Simulation summary

When Cd(0001)/AlF3(01−12) is calculated with r²SCAN+rVV10 (remark: this method failed a lab check: a work of adhesion's change between two substrates), the work of separation is 0.27 J m-2, the work of adhesion (lesser of the work of separation and twice the metal surface energy) is 0.27 J m-2 and the Young's contact angle is 114 degrees.